DFT results

Within DFT (r2SCAN), beryllium incorporated on the germanium sublattice (BeGe) (10-fold site) in orthorhombic Ge₃Nb₅ (space group Fmmm, #69) (site fraction 1/12) is found to have a substitution energy of 1.34 eV.
Zr4CuGa (space group P4/mcc) was studied in DFT (r2SCAN), where its computed band-gap energy equals 0.00 eV.
Within DFT (r2SCAN), iodine incorporated on the tellurium sublattice (ITe) (site 2 of 7) in monoclinic CdHg₆Te₇ (space group Cm, #8) (site fraction 1/21) is found to have an a of 15.52 angstrom, a lattice parameter b of 4.675 angstrom, a unit-cell parameter c of 13.96 angstrom, an average bond length at the dopant site (4 nearest neighbors) of 3.198 angstrom and a relative change in mean atomic volume of 1.372 %.
In the lab, BiF3 (cubic, Fm-3m) shows a formation enthalpy of -904 kJ/mol, or -2.34 eV/atom. BiF3 (space group Cmcm) was studied in r2SCAN+D4+SOC (remark: doubtful: it includes the strain energy of another functional's geometry), where its formation energy from the elements equals -2.48 eV atom⁻¹.
a tetragonal HgMgSe₂(110) slab (space group I4̄2d, #122) (film 10.6 angstroms in thickness) was studied in DFT (r2SCAN), where its computed band-gap energy equals 1.78 eV.
Mg substituting for Fe in FeV2O4 (space group Fd-3m) (1 in 4) was studied in DFT (r2SCAN), where its electronic density of states near the Fermi level (within about 0.4 eV) equals 0.528 states/eV per atom, its spin polarisation of the electronic states near the Fermi level equals 99.98 %, its total magnetic moment per cell equals 4 μB and its largest local spin magnetic moment μ_spin equals 3.603 μB.
Within hybrid DFT (HSE06), Pd substituting for Sc in rock-salt ScSe (space group Fm-3m) (1 in 16) is found to have an electronic density of states near the Fermi level (within about 0.4 eV) of 0.451 states/eV per atom.
A neutral Ba vacancy in BaTiO3 (space group Pm) (30-atom cell) was studied in DFT (r2SCAN), where its average outward relaxation of the first-neighbor shell around the defect equals 0.041 angstrom and its largest atomic shift in the host crystal equals 0.109 angstrom.
a hexagonal AsFe₃(0001) slab (space group P6₃/mmc, #194) (film 4.2 angstroms in thickness) was studied in DFT (r2SCAN), where its electronic density of states near the Fermi level (within about 0.2 eV) equals 1.040 states/eV per atom, its spin polarisation of the electronic states near the Fermi level equals -68.45 % and its largest local spin magnetic moment μ_spin equals 3.018 μB.
Within hybrid DFT (HSE06), rhombohedral AlB₆N₄P₃ (space group R3m, #160) is found to have a computed largest energy gap near the Fermi level of 0.614 eV and a computed energy gap between occupied and unoccupied states of 0.614 eV.
a tetragonal BeCN₂(110) slab (space group I4̄2d, #122) (film 13.6 angstroms in thickness) was studied in hybrid DFT (HSE06), where its electron affinity equals 1.66 eV.
A film, in (001) orientation, of F₆GaNb (thickness: approx. 13 Å, indexing: ordered cell) was studied in hybrid DFT (HSE06), where its computed minimum direct energy gap equals 3.802 eV.
Sr2LaTaO6 (space group C2/m) was studied in hybrid DFT (HSE06), where its formation energy from the elements equals -3.22 eV atom⁻¹.
A neutral platinum-site vacancy (VPt) (next to 3 In and 3 Pt) in trigonal Ba₂InPt₄Sn (space group P3̄m1, #164) (32 atoms per supercell, pure elements as reference) was studied in r2SCAN+SOC (remark: doubtful: it includes the strain energy of another functional's geometry), where its E_f equals 0.73 eV.
a cubic F₆FeFr₃(110) slab (space group Fm3̄m, #225) (film 6.8 angstroms in thickness) was studied in hybrid DFT (HSE06), where its mean nearest-neighbour distance equals 2.244 angstrom, its slab thickness between the outermost nuclei equals 5.033 angstrom and its closest atom–atom distance equals 1.900 angstrom.
Within DFT (PBEsol), Co substituting for Mn in L12 MnPt3 (space group Pm-3m) (25% Co) is found to have an a of 3.865 angstrom, an average bond length at the dopant site (12 nearest neighbors) of 2.721 angstrom and a relative change in mean atomic volume of -0.626 %.